Simulation summary

With PBEsol, we obtain for ZrV2C2 [Immm] a formation energy of -0.7 eV/atom.

With HSE06, we obtain for Nb3CrAl2C2 [P3m1] a N(E) within ~0.2 eV of EF of 0.303 states/eV per atom.

Calculations on Hf2MoS6 [R-3] (pressure: 2 GPa) with r2SCAN+D3(BJ) yield a length of lattice vector a of 6.066 Å, a c of 16.90 Å, a ρ_calc of 5.968 g cm⁻³, a nearest-neighbor distance averaged over all atoms of 2.470 Å and a mean distance between the molybdenum site and the 6 closest atoms of 2.458 Å.

Calculations on beta-MnB (parallel magnetic moments) with LDA yield a net magnetization of 0.8 Bohr magnetons per atom. Measurements on MnB (Pnma) find a saturation moment per atom of 0.96 μB.

With revTPSS, we obtain for Ti2CrAg [P4/mmm] (in the Zr2CrAg lattice) (remark: doubtful) a mean magnitude of the group velocity on the Fermi surface of 2.518 10⁵ m/s.

Calculations on Mg2C [Fm-3m] (-0.75% biaxial strain in the (001) plane) with HSE06 yield a calculated energy band gap of 1.4 eV.

Calculations on TaNb3As2Sb2 [Cm] with r²SCAN yield a volume per atom of 19 Å^3/atom.

Calculations on VPt3 [Pm-3m] with LDA (remark: doubtful) yield a net magnetization of 0.3 Bohr magnetons per atom. In the lab, VPt3 (Pm-3m) shows a saturation moment per atom of 0.0253 μB (Cu3Au type, atomically ordered).

Calculations on SrRu2Ga2 [I4/mmm] with r²SCAN yield a ρ_calc of 7.433 g cm⁻³, a nearest-neighbor distance averaged over all atoms of 2.641 Å, a length of lattice vector a of 4.215 Å, a c of 10.80 Å and a mean distance between the gallium site and the 4 closest atoms of 2.479 Å.

Calculations on TiCuAl2 [P4/mmm] (in the TiPtAl2 lattice) with r²SCAN yield a bulk modulus B0 of 103 GPa.

Calculations on beta-MoNi4 ((110)-plane biaxial strain: +1%) with mBEEF yield a N(E) within ~0.2 eV of EF of 1.001 states/eV per atom.

Calculations on MnCo3Pt2Ni2 [P-4m2] (at 16 GPa) with HSE06 yield a calculated energy band gap of 0.0 eV.

Calculations on Cd3Be2Se4Te [Imm2] with PET-OMAD-S (machine-learned potential) yield a formation energy of -0.5 eV/atom.

Calculations on Pb3STeSe [C2/m] ((100)-plane biaxial strain: +1.2%) with HSE06 yield a length of lattice vector a of 22.61 Å, a b of 4.450 Å, a c of 7.718 Å, a ρ_calc of 7.827 g cm⁻³, a nearest-neighbor distance averaged over all atoms of 3.057 Å and a shortest bond length from Pb to its first coordination sphere of 2.952 Å.

With PBEsol, we obtain for SnSb2O6 [P-31m] a volume per atom of 14 Å^3/atom.

With Stillinger-Weber (force field), we obtain for Cd2ZnSSe2 [Cmc21] (-1.2% uniaxial strain parallel to [100]) a strain energy per atom of 1.004 meV/atom and a uniaxial normal stress (compression negative) of -1.116 GPa.

Calculations on Sr4Sn3O10 [I4/mmm] ((100)-plane biaxial strain: +0.8%) with rigid-ion Morse (force field) yield a volume per atom of 14 Å^3/atom.

With r²SCAN, we obtain for Nb3Mn5Co3Zn [P3m1] (+1.5% uniaxial strain parallel to [0001]) (remark: doubtful) a N(E) within ~0.4 eV of EF of 0.986 states/eV per atom, a DOS spin polarization near EF of -15.98 % and a largest single-site spin moment (m_max) of 2.456 Bohr magnetons.

With r2SCAN-L, we obtain for NbAlCo2 [Amm2] (on the lattice of NbIrCo2) a N(E) within ~0.2 eV of EF of 0.748 states/eV per atom.

Calculations on ScNiC2 [P4/nmm] with WC yield a formation energy of -0.4 eV/atom.

With r2SCANh, we obtain for SrCaPb [Pnma] a calculated minimum vertical band gap of 0.932 eV.

Calculations on Si8Ge3C3Sn2 [Pm] (pressure: 3 GPa) with LDA yield a calculated energy band gap of 0.0 eV.

Calculations on Zr5S2Se4Te4 [P3m1] with rev-vdW-DF2 yield a N(E) within ~0.4 eV of EF of 0.303 states/eV per atom.

Calculations on SrCa2Te3 [C2/c] with MACE-MPA-0 (machine-learned potential) yield a Hill shear modulus of 22.57 GPa, a Young's modulus (Voigt–Reuss–Hill average) of 55.30 GPa, an ω_max(Γ) of the simulation cell of 186.7 1/cm, an energy relative to the Immm ordering of -0.346 meV/atom, a Poisson's ratio νH in the Hill approximation of 0.225 and a longitudinal wave velocity of the polycrystalline aggregate of 3.797 km/s.

With PBEsol, we obtain for SnSiO4 [P312] (ordered, space group P312, 88% unlike pairs) a volume per atom of 19 Å^3/atom.

With LDA+SOC, we obtain for MgNi2 [Fd-3m] a N(E) within ~0.2 eV of EF of 0.945 states/eV per atom.

With r²SCAN, we obtain for NbTi4N5 [I4/mmm] a formation energy of -1.8 eV/atom.

Calculations on Ag2Zn3Tl3 [R32] with PBEsol yield a volume per atom of 20 Å^3/atom.

With SevenNet-0 (machine-learned potential), we obtain for Co3Pt2PdNi2 [Pmmm] a lowest zone-centre optic mode frequency (negative when imaginary) of 78.43 1/cm.

With MACE-MPA-0+D3(BJ) (machine-learned potential), we obtain for SrLaPSe [R3m] a Hill shear modulus of 35.25 GPa, a Young's modulus (Voigt–Reuss–Hill average) of 87.52 GPa, a stiffness matrix element C11 of 104.6 GPa, a stiffness matrix element C12 of 30.82 GPa, a stiffness matrix element C13 of 38.19 GPa and a stiffness matrix element C33 of 84.96 GPa.

With MACE-MPA-0 (machine-learned potential), we obtain for Cu2CdSnSeTe3 [Aem2] a formation energy of -0.3 eV/atom.

Calculations on CdSc2Zr [P4/mmm] with PBEsol yield a volume per atom of 22 Å^3/atom.